a Si vacancy near the interface of pseudomorphic Si₀.₅Ge₀.₅ on Si(001) (3.4 Å on the Si side of interface 1, site bonded to 4 Si atoms) was studied in TASK (remark: one site in one model; shallow levels aren't counted; the defect moves or rebonds away from this site), where its stable charge state at the VBM of Si₀.₅Ge₀.₅ equals 0.00 e and its q(E_F = E_CBM), Si₀.₅Ge₀.₅ equals -2 e.